DFT results

According to HSE06, a neutral H interstitial in Ba2ScTiO6 (Fm-3m) (30-atom cell, from the pure elements) (remark: doubtful: it includes the strain energy of another functional's geometry) has a formation energy of -2.45 eV.

At the r2SCAN+SOC level, a Ta_Ti^× center (site 1 of 2) in Ti3Ta2NbRu6 (I4/mmm) (24-atom cell, from the pure elements) (remark: doubtful: it includes the strain energy of another functional's geometry) shows a formation energy of 1.18 eV.